Computed values

Task: estimate the transition-state theory on optB88-vdW//r2SCAN+rVV10 result for the reaction [C4H10O3P]* + Ru(tmm)(CO)3 → [C4H10O3P]Ru(tmm)(CO)2* + CO (Ru(tmm)(CO)3 = tricarbonyl(trimethylenemethane)ruthenium) at a full inhibitor layer of butylphosphonic acid (bound by BuPO3H2 + OH* → PC4H10O3* + H2O; 3.4 per nm²) on amorphous SiO2 with 4.1 OH per nm² (1.45 nm² cell, gas at 10 Pa) (remark: not checked against measurements; one patch of a glass that a learned potential made; the slab has a lower form; with estimated vibrations).
Answer: Arrhenius activation energy for desorption of the gaseous product at 250 °C 0.41 eV and 250 °C desorption rate constant of the gaseous product, as log10(k/s⁻¹) 11.2

Task: estimate the transition-state theory on optB88-vdW//r2SCAN+rVV10 result for the reaction C3H9OSi* + H2O → C3H10OSi + OH* at a full inhibitor layer of (dimethylamino)trimethylsilane (bound by SiMe3(NMe2) + H* → SiC3H9* + C2H7N; 2.7 per nm²) on amorphous Al2O3 with 7.2 OH/nm² (at a gas pressure of 10 Pa, in a 1.11 nm² simulation cell) (remark: r2SCAN+rVV10 missed its lab check on layers' densities and losses; one patch of a glass that a learned potential made; other bonds change too; the slab has a lower form).
Answer: Arrhenius activation energy for desorption of the gaseous product at 250 °C 0.88 eV and 250 °C desorption rate constant of the gaseous product, as log10(k/s⁻¹) 9.8

Q: What does transition-state theory on r2SCAN+rVV10 give for the reaction O-H* + HfCp(OMe)3 → O-Hf(C5H5)(OMe)2* + MeOH (HfCp(OMe)3 = (cyclopentadienyl)trimethoxohafnium) on amorphous TiO2 with 4.1 OH per nm² (1.46 nm² cell, gas at 10 Pa) (remark: not checked against measurements; one patch of a glass that a learned potential made; with estimated vibrations)?
A: The Arrhenius activation energy for desorption of the gaseous product at 250 °C is 1.40 eV, the log10 of the pre-exponential factor for product desorption in s⁻¹ at 250 °C is 18.4 and the 250 °C desorption rate constant of the gaseous product, as log10(k/s⁻¹) is 4.9.

Task: estimate the transition-state theory on rev-vdW-DF2//r2SCAN+rVV10 result for the reaction OH* + AcOH → OAc* + H2O (AcOH = acetic acid) on OH-terminated disordered RuO2 layer on Ru(0001) at 3.8 OH/nm², modelling native ruthenium oxide (at a gas pressure of 10 Pa, in a 1.57 nm² simulation cell) (remark: not checked against measurements; an upper limit; its electronic state is in doubt; one patch of a glass that a learned potential made; the path is probably at a poor site).
Answer: Arrhenius activation energy for desorption of the gaseous product at 250 °C 0.70 eV and 250 °C desorption rate constant of the gaseous product, as log10(k/s⁻¹) 9.8

Q: What does transition-state theory on HSE06-D3(BJ)//r2SCAN+rVV10 give for the reaction OH* + triazole → C2H2N3* + H2O (triazole = 1,2,4-triazole) on amorphous HfO2 with 6.7 OH/nm² (at a gas pressure of 10 Pa, in a 1.19 nm² simulation cell) (remark: not checked against measurements; one patch of a glass that a learned potential made)?
A: The Arrhenius activation energy for desorption of the gaseous product at 250 °C is 0.56 eV and the 250 °C desorption rate constant of the gaseous product, as log10(k/s⁻¹) is 11.8.

Q: What does transition-state theory on ωB97M-V//r2SCAN+rVV10 give for the reaction N-H* + Si2Cl6 → N-Si(SiCl3)Cl2* + HCl on a-Si3N4 slab terminated by NH2 (4.3 nm⁻²) and NH (4.3 nm⁻²) (at a gas pressure of 10 Pa, in a 1.16 nm² simulation cell) (remark: not checked against measurements; its edge-sharing tetrahedra may be unusually reactive; one patch of a glass that a learned potential made; the adsorbed by-product has given its proton to another atom; the slab has a lower form)?
A: The Arrhenius activation energy for desorption of the gaseous product at 250 °C is 0.70 eV and the 250 °C desorption rate constant of the gaseous product, as log10(k/s⁻¹) is 9.8.

Q: What does transition-state theory on HSE06-D3(BJ)//r2SCAN+rVV10 give for the reaction O-H* + Ru(EtCp)2 → O-Ru(EtCp)* + EtCpH (Ru(EtCp)2 = bis(ethylcyclopentadienyl)ruthenium) at a full inhibitor layer of bis(dimethylamino)dimethylsilane (bound by SiMe2(NMe2)2 + H* → SiC4H12N* + C2H7N; 3.1 per nm²), less one molecule per cell, on amorphous Ta2O5 with 4.7 OH/nm² (at a gas pressure of 10 Pa, in a 1.27 nm² simulation cell) (remark: not checked against measurements; one patch of a glass that a learned potential made; the slab has a lower form; with estimated vibrations)?
A: The Arrhenius activation energy for desorption of the gaseous product at 250 °C is 0.98 eV and the 250 °C desorption rate constant of the gaseous product, as log10(k/s⁻¹) is 10.2.

Q: What does transition-state theory on rev-vdW-DF2//r2SCAN+rVV10 give for the reaction N-H* + HfCl4 → N-HfCl3* + HCl on AlN(0001) with a mixed 3:1 NH2:NH3 termination, one group on every top Al atom (at a gas pressure of 10 Pa, in a 1.00 nm² simulation cell) (remark: not checked against measurements; the polar slab has an unscreened field)?
A: The Arrhenius activation energy for desorption of the gaseous product at 250 °C is 0.34 eV and the 250 °C desorption rate constant of the gaseous product, as log10(k/s⁻¹) is 11.5.